| compound | space group | case | method | remark | result |
|---|---|---|---|---|---|
| Co₃Pt₂Si₅ | C2/m, no. 12 | - | GGA-PBEsol | - | DOS near EF (about ±0.2 eV) 0.471 states/eV per atom |
| EuNi | Cmcm | on the lattice of EuPd | optPBE-vdW | doubtful: the average over energy may be far from the value at the Fermi level itself, and can even change the other way | DOS near EF (about ±0.2 eV) 4.095 states/eV per atom |
| Hf₃Co₂Ag₃ | P6̄2m, no. 189 | - | r²SCAN | - | DOS near EF (about ±0.2 eV) 0.578 states/eV per atom |
| TiNi₅ | C2/m, no. 12 | - | GGA-PBEsol | - | DOS near EF (about ±0.2 eV) 1.050 states/eV per atom; VRH shear modulus G 89.95 GPa; Young's modulus (Voigt–Reuss–Hill average) 237.4 GPa; energy difference ΔE with respect to the Cmmm phase 13.83 meV atom⁻¹; polycrystalline Poisson's ratio ν (Hill average) 0.320; speed of sound (longitudinal, polycrystalline) 6.282 km/s |
| YCo₂As₂ | I4/mmm, no. 139 | - | r²SCAN | - | DOS near EF (about ±0.2 eV) 0.329 states/eV per atom; spin polarization ratio near the Fermi energy 1.22 %; VRH shear modulus G 72.03 GPa; Young's modulus (Voigt–Reuss–Hill average) 182.4 GPa; c11 237.1 GPa; c12 66.48 GPa |
| iron tetraboride | Pnnm, no. 58 | - | GGA-PBEsol | - | DOS near EF (about ±0.2 eV) 0.370 states/eV per atom |
| HfMo₃C₂N₂ | R3̄m, no. 166 | - | HISS | doubtful: it relaxed to a cell whose proportions differ from the given one's by over 8% | DOS near EF (about ±0.2 eV) 0.562 states/eV per atom |
| alpha-tantalum hemicarbide | P3̄m1, no. 164 | ε_biax = -4.5% in the (101̄0) plane | GGA-PBEsol | - | DOS near EF (about ±0.2 eV) 0.261 states/eV per atom; energy difference ΔE with respect to the unstrained lattice 101.3 meV atom⁻¹; ⟨σ∥⟩ (tension positive) -27.88 GPa |
| Au4Cu3Hg | I4/mmm | on the lattice of Au4Cu3Zn | LDA | - | DOS near EF (about ±0.2 eV) 0.285 states/eV per atom |
| Co₄NiCu₃ | R3̄m, no. 166 | ε_biax = +1% in the (101̄0) plane | SOGGA | - | DOS near EF (about ±0.2 eV) 1.075 states/eV per atom; spin polarization ratio near the Fermi energy -71.68 %; largest on-site spin moment 1.630 Bohr magnetons |
| SnMnS₃ | P2₁/m, no. 11 | - | GGA-PBEsol | - | DOS near EF (about ±0.2 eV) 0.373 states/eV per atom; spin polarization ratio near the Fermi energy -55.08 %; largest on-site spin moment 2.658 Bohr magnetons |
| Au3Sn | I4/mmm | - | optB86b-vdW | - | DOS near EF (about ±0.2 eV) 0.272 states/eV per atom; avg. Fermi velocity vF 9.291 10⁵ m/s |